Simulation summary

When GaAlTe2 (P-6m2) is calculated with r2SCAN+rVV10 shifted to the HSE06 gap, the RI at 589 nm (polarization ⊥ c) is 3.23 and the c-axis refractive index at 589 nm is 3.10. We ran r2SCAN+rVV10 on NbOTe4Cl4 (P-1) and found that its conduction-band effective mass at 3° from the a axis is 0.26 m0, its electron effective mass at 10° from the b axis is 1.6 m0 and its effective electron mass at 7° to the ab-plane normal is 14 m0.